2H-WS<sub>2</sub> in P6<sub>3</sub>/mmc, Co<sub>W</sub>
functional: r2SCAN+rVV10
no. of unpaired e⁻ (charge -2): 5
Co local moment for q = -2 (PAW sphere): 2.44 μ_B

α-quartz SiO<sub>2</sub> in P3<sub>2</sub>21, V<sub>O</sub>, μ<sub>tot</sub>(q = +2) = 0 μB, μ<sub>tot</sub>(q = +1) = 1 μB
functional: HSE06
remark: one charge is never the lowest (negative U); one vibration describes it poorly; such values missed their lab check
Huang–Rhys factor in charge state +2, starting from the geometry of charge state +1: 64
effective phonon energy ħΩ in charge state +2, along the +2/+1 configuration coordinate: 32 meV
Huang–Rhys factor in charge state +1, starting from the geometry of charge state +2: 57
effective phonon energy ħΩ in charge state +1, along the +2/+1 configuration coordinate: 46 meV
emission linewidth at 0 K for hole capture by the +1 charge state: 0.73 eV

aqueous [Zn(C2H8N2)(OH)(H2O)3]⁺, octahedral, singlet, ligand bound by 2 amine N; ligand, in any protonation state: ethylenediamine
functional: ωB97M-V/SMD//B3LYP-D4 with 12 explicit outer waters
intrinsic atomic orbital charge summed over the explicit outer waters: 0.03 e

clean a-InGaZnO<sub>4</sub> slab, surface O atom (bonded to Zn, and to Ta of the adsorbate; 0.3 Å below the adsorbate-free surface's top heavy atom) beside the adsorbed product of the step Ta(NMe2)5 → Ta(NMe2)4* + NMe2*, adsorbed at an areal density of 0.86/nm²
functional: PBEsol ΔSCF on r2SCAN+rVV10 geometries
remark: its lab check passed, but had no case like this; one small patch, and a learned potential made the glass; the product may have lower forms
BE(O 1s) relative to E<sub>vac</sub> of the surface prior to adsorption (single-line experimental calibration): 535.78 eV
ΔE<sub>B</sub>(O 1s) relative to the substrate line: -0.31 eV

H interstitial in an amorphous In-Ga mixed oxide (In:Ga = 1:5 by moles of metal)
functional: HSE06 (relaxed in HSE06) + transition-state theory with r2SCAN prefactors
remark: a learned potential made the glass; the activation energy is too high, to judge by measurements
inter-sample standard deviation of the diffusivity activation energy, charge state +1, between 100 and 400 °C: 0.15 eV

clean cobalt (0001) surface, reaction Ru(tmm)(CO)3 → Ru(tmm)(CO)2* + CO* (Ru(tmm)(CO)3 = tricarbonyl(trimethylenemethane)ruthenium) at a full inhibitor layer of bis(dimethylamino)dimethylsilane (bound by SiMe2(NMe2)2 → SiC6H17N2* + ½ H2; 0.7 per nm²), 1.47 nm² supercell
functional: optB88-vdW//r2SCAN+rVV10
remark: not checked against measurements; from a constrained structure, not a true saddle
transition-state level, with the zero of energy at the separated reactants: -2.06 eV
change in transition-state energy on inhibition, inhibited minus uninhibited, most favourable site on each surface: 0.16 eV

CCCC_ad → CCC_ad + C<sub>ad</sub> step on the Si-terminated IrSi(011) slab (bulk cell with b < a < c)
functional: harmonic transition-state theory on optB88-vdW//rev-vdW-DF2
remark: the same calculation in rev-vdW-DF2 missed its lab check on barriers; the barrier may be too low, as DFT didn't follow the whole path
log10 of the forward rate constant in s⁻¹ at 200 °C: -6.4
log10 of the forward rate constant in s⁻¹ at 300 °C: -3.1
log10 of the forward rate constant in s⁻¹ at 400 °C: -0.8
base-10 logarithm of the per-site reverse rate constant in s⁻¹ at 300 °C and unit coverages: 8.1

clean tungsten (110) surface, Mo(CO)6 adsorbed on a full inhibitor layer of pyridine (bound by pyridine → C5H4N* + ½ H2; 4.7 per nm²), less one molecule per cell,, 1.48 nm² supercell
functional: r2SCAN+rVV10
remark: not checked against measurements
molecular ΔE<sub>ads</sub> (negative for binding): -0.90 eV

aqueous ligand exchange reaction [MoO<sub>3</sub>(C<sub>2</sub>O<sub>4</sub>)]²⁻ + C<sub>2</sub>H<sub>2</sub>O<sub>4</sub> → [MoO<sub>2</sub>(C<sub>2</sub>O<sub>4</sub>)<sub>2</sub>]²⁻ + H<sub>2</sub>O, ligand, in any protonation state: oxalate
functional: r2SCAN-D4/SMD//B3LYP-D4 with no outer waters
remark: not checked against measurements, and ωB97M-V/SMD's mean absolute error on binding constants is 8.1 log units
base-10 logarithm of the equilibrium constant at 25 °C: 9.3

O(2×2)/Ru(0001) (θ = 0.25 ML, hcp hollow), reaction H2O → OH* + H* (dissociative adsorption), 1.01 nm² surface cell
functional: transition-state theory on RPBE//r2SCAN+rVV10
remark: r2SCAN+rVV10 missed its lab check on barriers
log10(k/s⁻¹) from the adsorbed state at 300 °C: 6.7
log10(k/s⁻¹) from the adsorbed state at 400 °C: 7.6

a-HfO<sub>2</sub> (6.7 OH/nm²), O atom (in ClOS; bonded to S, and to Hf of the surface) of reacted SOCl2 (split into ClO2S (with O from the slab, on Hf) and Cl (on Hf)), adsorbed at an areal density of 0.84/nm²
functional: r2SCAN ΔSCF on r2SCAN+rVV10 geometries
remark: its lab check passed, but had no case like this; one small patch, and a learned potential made the glass; other products may be lower
BE(O 1s) relative to E<sub>vac</sub> of the surface prior to adsorption (single-line experimental calibration): 536.39 eV
ΔE<sub>B</sub>(O 1s) relative to the substrate line: 2.04 eV
initial-state contribution to the O 1s core-level shift relative to the substrate peak: 1.41 eV
O 1s XPS shift due to final-state effects, measured from the substrate's own peak: 0.63 eV

gas-phase reaction Hf(OMe)4 → HfH(OMe)3 + HCHO
functional: transition-state theory on PBE0-D3(BJ)
remark: not checked against measurements; the saddle lies below the separated products
log10 of the HPL rate constant k∞ in s⁻¹ at 200 °C: -12.4
log10 of the HPL rate constant k∞ in s⁻¹ at 300 °C: -7.7
log10 of the HPL rate constant k∞ in s⁻¹ at 400 °C: -4.3

D022 NbAl<sub>3</sub>, tetragonal D0_22-ordered, space group I4/mmm (No. 139)
functional: r²SCAN
remark: not checked against measurements
(ħω_p,a)²: 2.52 eV²
squared Drude plasma frequency (ħω_p)² along c: 2.96 eV²

Ir(111)-(2×2)-O (θ = 1/4, fcc sites), C atom (in C5H4N; bonded to H and 2 C; one of 3 alike) of reacted pyridine (split into C5H4N (on Ir and O) and H (on Ir)), adsorbed at an areal density of 0.98/nm²
functional: r2SCAN ΔSCF on r2SCAN+rVV10 geometries
remark: not checked against measurements; other products may be lower
core-level C 1s binding-energy shift (relative to C bonded to H and 2 C in gaseous pyridine, 1.39 and 1.39 Å from its heavy neighbours, after adding the adsorbate-free surface's work function): -1.10 eV
initial-state part of the C 1s shift (relative to C bonded to H and 2 C in gaseous pyridine, 1.39 and 1.39 Å from its heavy neighbours, after adding the adsorbate-free surface's work function): 1.06 eV
final-state (screening) part of the C 1s shift (relative to C bonded to H and 2 C in gaseous pyridine, 1.39 and 1.39 Å from its heavy neighbours, after adding the adsorbate-free surface's work function): -2.16 eV

acetic acid adsorbed on amorphous Si3N4 with 4.3 NH2 and 4.3 NH per nm², coverage 0.86 × 10¹⁴ cm⁻², molecular state
functional: RPA@PBEsol//r2SCAN+rVV10
remark: not checked against measurements; one small patch, and a learned potential made the glass; the surface is metastable, as it has a lower form
adsorbate binding energy E<sub>b</sub> (more negative = stronger binding): -0.75 eV

a-Ga<sub>2</sub>O<sub>3</sub>, Ga atom (bonded to 5 O at 1.84 to 2.06 Å), pristine, quenched model 1
functional: r²SCAN
remark: such values missed their lab check; a learned potential made the glass
C_Q(⁷¹Ga): 14.2 MHz
η<sub>Q</sub>: 0.47

alpha-Al<sub>2</sub>O<sub>3</sub>, V<sub>Al</sub>, charge +2, spin 3/2, about C1 symmetry, nucleus: O with 1 O at 1.48 Å and 2 Al at 2.07 to 2.08 Å, 2.71 Å from the atom with the most spin
functional: HSE06
remark: a lower, rearranged state exists; the state is in doubt
local p-channel spin population (PAW-sphere projection): 0.052 electrons

HCOOH adsorption complex on clean Ta(110), coverage 0.81 × 10¹⁴ cm⁻², molecular state
functional: rev-vdW-DF2
remark: the same calculation in r2SCAN+rVV10 missed its lab check
adsorbate binding energy E<sub>b</sub> (more negative = stronger binding): -2.15 eV

otherwise hydrogen-covered silicon (001)-(2×1) surface, reaction SiCl2(g) → SiCl2* (addition to dangling bonds; the Si atom bridges the two sites) at the two atoms of one dimer (bare Si and bare Si), 2.36 nm² surface cell
functional: r2SCAN+rVV10
remark: not checked against measurements; one of the step's bonds has already formed
adsorption energy of the reactant before it reacts (negative values mean binding): -2.08 eV

reaction 2 CrO<sub>2</sub>F<sub>2</sub>(s) = Cr<sub>2</sub>F<sub>4</sub>O<sub>4</sub>(g), layered, space group P21/c, Z = 4 per primitive cell
functional: r2SCAN-D4//rev-vdW-DF2
remark: the same calculation in rev-vdW-DF2 missed its lab check on differences between like compounds; the volume may be wrong, to judge by measurements; the crystal's bond lengths may be wrong, to judge by measurements
energy of sublimation in the static-lattice approximation: 104.5 kJ/mol
heat of sublimation at 298 K: 98.6 kJ/mol

second transition state in the aqueous cleavage of the Ge-H bond of Ge(GeH3)2F-H (a cluster model of germanium) by water, 3 further explicit waters, in pure water, associative path; at this point: Ge-H breaks and 4 H transfers
functional: B3LYP-D4/C-PCM
Ge–H distance to the leaving group: 1.821 Å
imag. freq. (abs. value): 959 cm⁻¹

polar orthorhombic (Pca21) Hf<sub>0.5</sub>Zr<sub>0.5</sub>O<sub>2</sub> with Cr on 6.25% of the cation sites and compensating vacancies on 1.56% of the O sites, zero external stress, random alloy modelled by one Hf<sub>15</sub>Zr<sub>15</sub>Cr<sub>2</sub>O<sub>63</sub> SQS
functional: HSE06
remark: not checked against measurements
isotropic aggregate bulk modulus, (K<sub>V</sub> + K<sub>R</sub>)/2: 197 GPa
isotropic aggregate shear modulus, (G<sub>V</sub> + G<sub>R</sub>)/2: 102 GPa

HfZrO4 in P-1, P on Hf's site, an ordered alloy
functional: DD-RSH-CAM
d<sub>NN</sub>(P–O) at q = +1: 1.51 Å
P off-site displacement, q = +1: 0.70 Å
d<sub>NN</sub>(P–O) at q = -1: 1.61 Å
P off-site displacement, q = -1: 0.63 Å

the gas-phase dissociative ionization e⁻ + Zn(SiMe3)2 → Zn(SiMe3) + SiMe3⁺ + 2 e⁻
functional: r2SCAN-D4//ωB97X-D3(BJ)
remark: not checked against measurements
reaction threshold energy from thermochemistry at 0 K: 8.81 eV